First-principles data

crystal	space group	system	theory	remark	result
Ta3W2B	Cmcm	(010)-oriented surface	r²SCAN	-	WF 4.02 eV
Mg2ScO3	P-3m1	-	r²SCAN	-	crystal density 3.96 g/cm3; decomposition energy ΔEd (compound minus competing phases) 149 meV atom⁻¹; atomization energy per atom 5.61 eV/atom; D(EF) 0.22 per eV per atom
La6RhO12	R-3	(31-42)-oriented surface	r²SCAN	may be polar	surface formation energy 0.93 J m⁻²
Mg2MnTi3O8	R-3m	-	r²SCAN	-	magnetic moment per atom 0.21 Bohr magnetons per atom
Zr2Co2SnTe	P-4m2	temperature: 300, grain: 50	Boltzmann equation in r2SCAN+rVV10	-	orientation-averaged phonon thermal conductivity at room temperature from r²SCAN Boltzmann transport calculations 20.51 W/m-K; smallest principal value of the lattice thermal conductivity tensor at room temperature from the Boltzmann transport equation with r²SCAN 20.36 W/m-K; ratio of maximum to minimum directional lattice thermal conductivity at room temperature from the Boltzmann transport equation with the r2SCAN functional 1.02; r2SCAN BTE mode-averaged phonon linewidth normalized by frequency at room temperature 0.48 %; relative coherence contribution to the lattice thermal conductivity at room temperature (BTE, r2SCAN) 0.89 %; average lattice thermal conductivity at room temperature for a grain size of 50 nm (BTE, r2SCAN) 11.00 W/m-K
Ni2In-type SrF2	-	-	HSE	-	calculated lowest direct bandgap 8.40 eV
In3AsS3	Cm	(20-1) surface	r2SCAN+rVV10	may be polar	surface formation energy 0.60 J m⁻²
InGaSe3	C2/m	-	r2SCAN+rVV10	-	K0 57 GPa
Ga2Ge2As	I41/amd	(100) surface	r²SCAN	-	WF 4.96 eV
ordered GeSe0.5S0.5	P2_1/m	carriers: electrons	HSE06 with spin-orbit coupling where it matters, over all directions	-	effective mass of electrons 0.14 m_0
Li2CuSb	F-43m	-	HSEsol	-	magnetic moment per atom 0.00 Bohr magnetons per atom
SnGeSb2Te2	P3m1	-	r2SCAN+rVV10	-	formation energy -0.10 eV/atom
ordered AlSb0.8P0.2	R3m	(11-26)-oriented surface	r2SCAN+rVV10	perhaps lowered by a distortion	surface formation energy 0.94 J m⁻²
W3B2C2	P6_3/mmc	(20-23)-oriented surface	r²SCAN	-	surface formation energy 3.89 J m⁻²
Sn2TaSe2	Fmm2	-	r²SCAN	-	transparency bandwidth above the lowest plasmon energy 0.00 eV; photon-energy span of the hyperbolic band 0.00 eV; C* (CIE L*C*h) 7; perceptual lightness L* 78; CIELAB red–green component 7; b* value 1
PtCu3Ga4Al4	P-43m	-	r²SCAN	-	magnetic moment per atom 0.00 Bohr magnetons per atom
Ag3VO4	I-42m	-	r²SCAN	-	calculated energy gap 0.81 eV
Li2MgGe3	Cmcm	(010)-oriented surface	r2SCAN+rVV10	-	surface formation energy 0.57 J m⁻²
SrCa2MgTe4	R-3m	-	r²SCAN	-	average volume per atom 32.1 Å³ per atom
GdAlNb2O6	C2/m	-	r²SCAN	-	K0 165 GPa
SrLa3Mn4Sn4	P4/nmm	u: 5.6, double counting: fixed, bands: r2scan, kelvin: 600, wavelength: 5000	r2SCAN+DMFT at 600 K with U = 5.6 eV and a fixed double counting, paramagnetic, from the conductivity under 0.5 eV	-	DMFT plasma frequency from the optical conductivity below 0.5 eV 2.40 eV
gamma-Fe2SiO4	Fd-3m	-	PBEsol+DMFT at 600 K with no U on the anions	-	DMFT absorption onset (α = 5 μm⁻¹) in the insulating state 4.4 eV; α(633 nm) from DMFT 0.0 per μm; 633 nm optical reflectivity within DMFT 10 %; energy gap of the paramagnetic state in the DFT+DMFT calculation of optical properties 2.2 eV; DMFT solar absorptance of a 200 nm film 2 %
Li2Cd3Te4	P-43m	-	r2SCAN+rVV10	without LO-TO splitting	ω_max(Γ) 292 cm-1
InO(NO3)	P-1	carriers: electrons	HSE06 with spin-orbit coupling where it matters	-	effective mass of electrons 0.61 m_0
CaZr3N4	Pm-3m	-	r2SCAN, for the best-conducting or the mean polarisation	-	energy ħω_pl of the lowest plasma resonance (highest-conductivity or mean polarisation) 2.24 eV
InNbO3	R-3	-	r2SCANh	-	optical permittivity ε_opt 5.28; wavenumber of the lowest optical phonon at the Γ point 58 cm-1; maximum zone-center phonon frequency with LO-TO splitting 789 cm-1
Sr9Cd4Bi8Te	Pbam	-	r2SCAN+rVV10	-	calculated energy gap 0.06 eV
ScAlO3	Pna2_1	-	r²SCAN	-	optical dielectric constant calculated with r2SCAN 3.65
TiO2(B)	-	temperature: 300, bands: hse06, carriers: holes, doping: 19	AMSET (r2SCAN's bands fitted to HSE06's, without spin-orbit coupling)	-	Seebeck coefficient calculated with AMSET at room temperature and a hole concentration of 10¹⁹ cm⁻³ 517 μV/K; (S²σ)_max for hole doping (AMSET, T = 300 K) 26.6 μW/(cm K²); (S²σ)_max for hole doping along the highest-PF axis (AMSET, T = 300 K) 38.8 μW/(cm K²); thermoelectric power factor (PF) anisotropy ratio, best/worst axis, with hole doping optimized for the best axis (AMSET, T = 300 K) 2.1; p-type zT_max at room temperature for an assumed κ_lat 0.59
Ba3Pt3Al2	P-62m	-	vdW-DF3-opt2	-	average volume per atom 28.4 Å³ per atom
Y2AgBiAl2Ti2O12	P1	(100) surface	r²SCAN	may be polar	surface formation energy 1.22 J m⁻²
Tl2(HF2)F	Immm	-	rev-vdW-DF2	-	crystal density 6.72 g/cm3; decomposition energy ΔEd (compound minus competing phases) 15 meV atom⁻¹